Simulation summary

Calculations on Ca3Zr2TiO9 [P3c1] with r2SCAN meta-GGA yield a computed VBM–CBM gap of 4.0 eV. Calculations on Ti₂AuBe₂ [P4/mbm, no. 127] with r2SCAN meta-GGA yield a computed VBM–CBM gap of 0.0 eV. Calculations on TiRh₅Ir₄ [R3̄m, no. 166] with r2SCAN meta-GGA yield a computed VBM–CBM gap of 0.0 eV. Calculations on NASICON-type NZP with DD-r2SCANH with spin-orbit coupling yield a computed VBM–CBM gap of 8.4 eV. With rev-vdW-DF2, we obtain for NaH₂S(SeH) [P2₁, no. 4] a computed VBM–CBM gap of 2.6 eV. Calculations on Pd₄ZnAl₃ [P4/mmm, no. 123] with r2SCAN meta-GGA yield a computed VBM–CBM gap of 0.0 eV. Calculations on Li₂GeI₄ [Fmm2, no. 42] with r2SCAN meta-GGA yield a computed VBM–CBM gap of 1.6 eV. Calculations on PbSnS2 [Pmc21] with G0W0 with spin-orbit coupling yield a computed VBM–CBM gap of 1.0 eV. In the lab, PbSnS2 (Pnma) shows an optical gap of 1.05 eV. Calculations on KBaTeBr [R3m, no. 160] with vdW-DF-cx yield a computed VBM–CBM gap of 1.7 eV. Calculations on NaBC₄O₈ (NaBOB) [P4/nbm, no. 125] with r2SCAN meta-GGA yield a computed VBM–CBM gap of 3.6 eV. With r2SCAN+rVV10, we obtain for alpha-rubidium azide a computed VBM–CBM gap of 4.7 eV. With HSE06 hybrid DFT, we obtain for Na₂TlAgF₆ [R3, no. 146] a computed VBM–CBM gap of 3.5 eV. With r2SCAN meta-GGA, we obtain for T′-La₂PdO₄ [I4/mmm, no. 139] a computed VBM–CBM gap of 0.0 eV. With HSE06 hybrid DFT, we obtain for SmSiBO₅ [P3₁, no. 144] (remark: 4f levels left out) a computed VBM–CBM gap of 7.2 eV. With HSE06 hybrid DFT, we obtain for ordered Cs₁.₅K₀.₅Te [Cmcm, no. 63] a computed VBM–CBM gap of 2.3 eV. Calculations on InOCl (indium oxychloride) [Pmmn, no. 59] with HSE06 with spin-orbit coupling yield a computed VBM–CBM gap of 3.8 eV.